Simulation summary

- amorphous In-Ga oxide (In:Ga = 1:1), Ga atom (bonded to 5 O at 1.85 to 2.12 Å), defect-free, quenched sample 6: LAK on r2SCAN geometries (remark: such values missed their lab check; a learned potential made the glass) NQCC C_Q for Ga-71 -30.0 MHz
- OH⁻ attack on a Sn(OH)F2-OSn(OH)3 cluster representing SnO2 with Sn–O bond rupture in aqueous medium, 3 more waters included explicitly, 1 mol dm⁻³ etchant, proceeds by hydrolysis: B3LYP-D4/C-PCM (remark: this method missed its lab check; the metal has fewer neighbors than in many solids, so may react far more easily than its film; the metal may hold too few waters; ωB97M-V's barriers on metals are below measured ones; forms with a further bridge, which can be much lower, were left out) Gibbs energy change at 25 °C on going from the structure at the foot of the ωB97M-V barrier to the one at its top 55.6 kJ/mol
- Al(N(CH3)2)2Cl adsorbed on Al-terminated Ni2Al3(10-11): detailed balance with unit sticking on optB88-vdW//rev-vdW-DF2 (remark: the same calculation in rev-vdW-DF2 missed its lab check on binding energies) log₁₀ of the desorption rate coefficient in s⁻¹ at 200 °C -16.2, log₁₀ of the desorption rate coefficient in s⁻¹ at 300 °C -9.9, log₁₀ of the desorption rate coefficient in s⁻¹ at 400 °C -5.5
- single Ir-for-Si substitution 2.6 Å under the mixed Si–Ti termination of Ti5Si3(0001): RPBE on rescaled rev-vdW-DF2 geometries (remark: the same calculation in rev-vdW-DF2 missed its lab check on pure metals; not fully relaxed) formation energy of substitutional Ir on the Si site (referenced to the elemental solids) 0.31 eV
- gaseous Ir(acac)(CO), name: (acetylacetonato)(carbonyl)iridium: G0W0@ωB97X-D3(BJ)//ωB97X-D3(BJ) (remark: not checked against measurements) negative of the energy of occupied level 25 relative to vacuum, counted from the highest, degenerate levels grouped 25.1 eV, negative of the energy of occupied level 26 relative to vacuum, counted from the highest, degenerate levels grouped 32.1 eV, negative of the energy of occupied level 27 relative to vacuum, counted from the highest, degenerate levels grouped 33.7 eV
- hydrolytic cleavage in water of the silicon–fluorine bond on a halogen-etched silicon surface modeled as a Si(SiH3)3–F cluster, 1 further explicit water, in pure water, an alternative to the lowest path found, associative path: r2SCAN-D4/SMD//B3LYP-D4 (remark: this method missed its lab check) overall free-energy barrier ΔG‡ (25 °C, largest climb from the reactants or any earlier minimum) 107.1 kJ/mol
- SiC (silicon carbide) (F-43m), Se_Si at the ISF on the (111) plane, q = 0: PBEsol on rescaled r2SCAN geometries (VASP) (remark: not checked against measurements; the charge may not stay on the guest; a lower structure may be missing) E_seg at the site nearest the fault plane, negative for binding 0.266 eV
- wurtzite ZnO with Na on 8.33% of the cation sites and B on 8.33% of the cation sites, stress-free, one quasi-random Zn40Na4B4O48 cell: DFT (LDA) (remark: not checked against measurements) c-axis longitudinal speed of sound under open-circuit conditions 6.28 km s⁻¹